[r²SCAN+rVV10] Sc2GeTe4 (#122): theoretical density = 5.40 g cm⁻³, energy above the convex hull of competing phases = 121 meV per atom, cohesive energy of the solid = 4.14 eV/atom
[r2SCAN] PdAs (#164): theoretical density = 7.83 g cm⁻³, energy above the convex hull of competing phases = 128 meV per atom, cohesive energy of the solid = 3.72 eV/atom, D(EF) = 0.44 per eV per atom